Within r2SCAN meta-GGA, orthorhombic Au3Y (space group Pmmn) is found to have a cell volume per atom of 19.8 Å^3/atom.
Within HSE06+D3(BJ), monoclinic SnTaSe4 (space group C2/m) is found to have a density of electronic states g(E) within roughly 0.4 eV on either side of the Fermi level of 0.257 states/eV per atom.